Q: What does PBEsol ΔSCF on r2SCAN+rVV10 geometries give for a surface Zn atom (bonded to 4 O; 1.3 Å below the adsorbate-free surface's top heavy atom; one of 2 alike) beside reacted EtOH (split into C2H5O (on Zn) and H (on O)) on hydroxylated (0001) surface of wurtzite ZnO with 5.6 bridging OH groups per nm² (surface coverage 0.92 nm⁻²) (remark: the slab has an unscreened polarization field; the slab's own field lowers the top's lines by roughly 0.2 eV against the substrate's; other products may be lower)?
A: The core-level Zn 2p3/2 binding-energy shift (relative to the substrate's own line) is 0.55 eV.

Task: estimate the PBEsol result for Ga3RuY [Pm-3m] (r2SCAN lattice parameters and atomic positions).
Answer: mean Fermi velocity 4.78 ×10⁵ m/s

Task: estimate the r2SCAN result for a vacancy of Ga in wurtzite GaN [P63mc] (net spin 2 μB at charge -1 and 1 μB at charge -2) (remark: such values missed their lab check).
Answer: relaxation energy (charge -1, from the geometry of charge -2) 0.33 eV, Huang Rhys factor (charge -1, from the geometry of charge -2) 7.2, effective phonon energy (charge -1, along the -1/-2 configuration coordinate) 33 meV, relaxation energy (charge -2, from the geometry of charge -1) 0.34 eV, Huang Rhys factor (charge -2, from the geometry of charge -1) 6.9 and effective phonon energy (charge -2, along the -1/-2 configuration coordinate) 36 meV

Q: What does r2SCAN+rVV10 give for the reaction O-Hf(NMe2)3* + H2O → O-Hf(NMe2)2(OH)* + HNMe2 (co-reactant's ligand exchange; following O-H* + Hf(NMe2)4 → O-Hf(NMe2)3* + HNMe2; the grafted Hf is bonded to two O and one OH of the surface) on monoclinic HfO2(001) ALD starting surface with 7.6 bridging hydroxyls (OH) per nm² (1.06 nm² surface cell)?
A: The length of the new Hf-O bond in the product is 2.30 Å.

Q: What does RPBE//rev-vdW-DF2 give for PF3* on Co(0001) (surface cell area 0.85 nm²) (remark: not checked against measurements)?
A: The mean adsorption energy per adsorbate (negative if bound) (1.2 per nm²) is -0.85 eV, the mean adsorption energy per adsorbate (negative if bound) (2.4 per nm²) is -0.82 eV, the mean adsorption energy per adsorbate (negative if bound) (3.5 per nm²) is -0.80 eV, the mean adsorption energy per adsorbate (negative if bound) (4.7 per nm²) is -0.78 eV and the mean adsorption energy per adsorbate (negative if bound) (5.9 per nm²) is -0.08 eV.

Task: estimate the DD-PBE0 result for the H2O/2OH defect from one additional water molecule in amorphous In-Ga-Zn-O (cation composition 5:1:3) (at a site beside a void where it rests at charge 0 as two hydroxyls, with O bonded to Zn at 1.93 Å, In at 2.14 Å, and O bonded to In at 2.18 Å, Zn at 2.22 Å, In at 2.25 Å) (remark: a learned potential made the glass; not checked against measurements, and a related check on crystals missed; one site in one model).
Answer: energy as two hydroxyls less that as the whole molecule -0.36 eV

Q: What does PBEsol (partly with r2SCAN force constants) + T-matrix and Boltzmann transport give for a Gd-for-Mg substitution in magnesium oxide [Fm-3m] (q = +1, without phonon-carrier scattering) (remark: the same calculation in r2SCAN missed its lab check on dopants that give free carriers; the defect's scattering is probably a little low)?
A: The lattice thermal conductivity at 300 K (1e17 defects/cm³) is 54.2 W/(m K), the lattice thermal conductivity at 300 K (1e18 defects/cm³) is 53.8 W/(m K), the lattice thermal conductivity at 300 K (1e19 defects/cm³) is 50.5 W/(m K), the lattice thermal conductivity at 300 K (1e20 defects/cm³) is 35.8 W/(m K) and the lattice thermal conductivity at 300 K (1e21 defects/cm³) is 13.7 W/(m K).

Q: What does a mean-field microkinetic model on rev-vdW-DF2 (worse than guessing on published processes) give for thermal ALD of Ru on Ru(0001) from Ru(chd)(CO)3, then (CH3)3CNH2 (doses: 10 Pa for 2 s then 100 Pa for 10 s, with 5 s purges, chd: 1,3-cyclohexadiene) (remark: this model missed its lab check; the model has no sink for the precursor's carbon, so any that stays limits growth; by-products leave only because the model's crowding weakens their binding; unlimited, CVD-like growth from an endless supply of gas, with solid C favoured)?
A: The net Ru growth per cycle (300 °C) is 190 atoms/nm².

Q: What does PBEsol ΔSCF on HSE06 geometries give for an O atom (bonded to 2 Al at 1.75 to 1.78 Å and 1 Zn at 1.97 Å; 0.2 Å into the amorphous InGaZn4O7 from the interface) in a stack of bilayer of a-Al2O3 on top of a-InGaZn4O7 (remark: atoms' shifts narrowly missed their lab check; one small model of the interface)?
A: The core-level O 1s binding-energy shift (relative to the mean line inside the amorphous InGaZn4O7) is 0.35 eV, the initial-state part of the O 1s shift (relative to the mean line inside the amorphous InGaZn4O7) is -0.74 eV and the final-state (screening) part of the O 1s shift (relative to the mean line inside the amorphous InGaZn4O7) is 1.09 eV.

Q: What does r2SCAN on r2SCAN+rVV10 geometries give for a Cl atom (bonded to Ge of the surface) of reacted SOCl2 (split into ClOS (on Si) and Cl (on Ge)) on Si0.5Ge0.5(100)(2×1) surface with one hydrogen atom bonded to each end of every dimer (surface coverage 0.82 nm⁻²) (remark: one random arrangement of the alloy; other products may be lower)?
A: The Bader charge of Cl (ground state) is -0.54 e, the Bader charge of Cl (with the core hole, counting its charge) is 0.08 e and the adsorbate's gain of Bader electrons with the core hole (which overstates the charge transfer) is 0.34.

Q: What does r2SCAN+rVV10 give for the etch step Cl2(g) → 2 Cl (each on 1 Ta) (Cl2 breaking its Cl-Cl bond) on bare (100) facet of TaC (1.29 nm² surface cell) (remark: not checked against measurements)?
A: The reaction energy (from the separated reactants to the product) is -5.33 eV.

Q: What does r2SCAN give for an O atom (of a hydroxyl; neighbours In at 2.23 Å (which has 5 O), In at 2.26 Å (6 O), In at 2.31 Å (5 O); H at 0.995 Å; 1.0 Å from the defect) at interstitial H (charge +1; as a hydroxyl; nearest metals In at 2.6 Å, In at 2.6 Å, In at 2.7 Å, Ga at 2.8 Å and In at 3.0 Å) in amorphous oxide with a metal composition of In:Ga:Zn = 4:2:3 (remark: not checked against measurements; a learned potential made the glass; without the cell's charged background, about 0.2 eV higher per unit of positive charge; with the core hole its sign may differ)?
A: The initial-state O 1s binding-energy shift (relative to its element's mean in the defect-free film) is 0.96 eV and the initial-state O 1s binding-energy shift (relative to the same atom without the defect) is 1.55 eV.

Task: estimate the r2SCAN-D4/SMD//B3LYP-D4 with no outer waters result for the aqueous conversion of [Ru(C5H10NO2S)(H2O)3]²⁺ (octahedral, doublet, ligand bound by 1 amine N, 1 carboxyl O and 1 thioether S) to [Ru(C5H11NO2S)(OH)(H2O)3]²⁺ (octahedral, doublet, ligand bound by 1 amine N and 1 thioether S, protonated at carboxyl O) (balanced by liquid water; ligand, in any protonation state: L-methioninate) (remark: not checked against measurements).
Answer: standard Gibbs energy change at 25 °C 25.1 kJ/mol

Q: What does r2SCAN give for an extra W atom in amorphous Ru50Zr50 (relaxed from the largest voids, mean over sites) (remark: a learned potential made the glass)?
A: The Bader charge of W (at rest) is -0.48 e, the Bader volume of W (at rest) is 21.2 Å³, the magnetic moment of W (at rest) is 0.0 μB and the distance from W to its nearest atom (at rest) is 2.48 Å.

Task: estimate the PBEsol result for Al,Ti-codoped m-ZrO2 (P21/c), 12.5% Al and 6.25% Ti per cation site, compensating V_O on 3.12% of O sites (cell and ions relaxed to zero stress, single Zr26Al4Ti2O62 SQS cell) (remark: not checked against measurements).
Answer: shortest edge of the pseudocubic cell 5.093 Å, middle edge of the pseudocubic cell 5.138 Å and longest edge of the pseudocubic cell 5.284 Å

Q: What does PBEsol ΔSCF on r2SCAN+rVV10 geometries give for a surface Ni atom (bonded to H and 4 Si, and to Si of the adsorbate; 0.1 Å above the adsorbate-free surface's top heavy atom) beside reacted SiH2 (split into SiH (on Ni and Si) and H (on Ni)) on pristine (010) facet of Pnma NiSi (smallest lattice constant b) (surface coverage 0.89 nm⁻²) (remark: its lab check passed, but had no case like this; the thin slab distorts; the surface is metastable, as it has a lower form; its calibration, in a metal, may not carry over; other products may be lower)?
A: The core-level Ni 2p3/2 binding energy (from the Fermi level, calibrated to one measured line) is 853.44 eV.

Task: estimate the rev-vdW-DF2 result for CHNC* → CH* + CN* on Ni-terminated δ-Ni2Si(100) (b < a < c) (remark: not checked against measurements).
Answer: reaction energy (each species adsorbed separately) -0.50 eV

Task: estimate the r2SCAN+rVV10 result for MoCl5 adsorbed on a full inhibitor layer of pyrrole (bound by pyrrole → C4H4N* + ½ H2; 4.6 per nm²), less one molecule per cell, on bare (110) face of molybdenum (1.54 nm² supercell) (remark: the inhibitors move aside, over an unknown barrier).
Answer: shortest distance from the molecule's Cl to the surface's Mo 2.43 Å, shortest distance from the molecule's Mo to an inhibitor's N 2.17 Å, height of the precursor's Mo above the undisturbed layer's top heavy atom -0.5 Å and net Bader charge of the adsorbed molecule -1.18 e

Q: What does scalar-relativistic LDA give for a single gas-phase pair of neutral F and Ga atoms (lowest electronic state found, relative to the separated-atom limit) (remark: not checked against measurements)?
A: The interaction energy (0.45 Å apart) is 745.0 eV, the interaction energy (0.5 Å apart) is 540.9 eV, the interaction energy (0.6 Å apart) is 303.0 eV, the interaction energy (0.7 Å apart) is 179.7 eV, the interaction energy (0.8 Å apart) is 108.5 eV and the interaction energy (0.9 Å apart) is 62.06 eV.

Task: estimate the PBEsol at r2SCAN's lattice result for a Be-for-Al substitution adjacent to a Mg-for-Al substitution in wurtzite aluminum nitride (C1-symmetric defect with net charge 0).
Answer: mean distance from Be to 3 N neighbours (for the defect's Be) 1.713 Å

Task: estimate the r2SCAN-D4//ωB97X-D3(BJ) result for the fragmentation of gaseous SnH3(NiPr2) into SnH3 and NiPr2⁻ upon electron capture (remark: not checked against measurements).
Answer: thermochemical threshold energy at 0 K 1.53 eV

Task: estimate the r2SCAN + T-matrix and Boltzmann transport result for a Cr-for-B substitution in boron nitride [F-43m] (charge state +1, 2 unpaired electrons, free-carrier scattering neglected, defect concentration 1 × 10²⁰ cm⁻³) (remark: this method missed its lab check on dopants that give free carriers; leaves out scattering by the defect's spin or reorientation).
Answer: lattice thermal conductivity at 300 K (with only the defect's mass change) 387 W/(m K)

Task: estimate the binary-encounter-Bethe (BEB) theory on Hartree-Fock orbitals with an ωB97M-V threshold result for gaseous LuH (name: lutetium monohydride) (remark: not checked against measurements; Hartree-Fock's electronic state may differ from DFT's).
Answer: peak total electron-impact ionization cross section 6.15 Å² and electron energy at the peak of the ionization cross section 50 eV

Q: What does PBE0-D3(BJ)/SMD//B3LYP-D4 with no outer waters and a literature proton hydration energy give for the deprotonation of [Ni(NH2OH)(H2O)5]²⁺ in water to give [Ni(NH2O)(H2O)5]⁺ and H⁺ (ligand, in any protonation state: hydroxylamine) (remark: the same calculation in ωB97M-V/SMD missed its lab check; the method's mean absolute error on like measurements is 4.1 log units)?
A: The pKa at 25 °C is 11.6.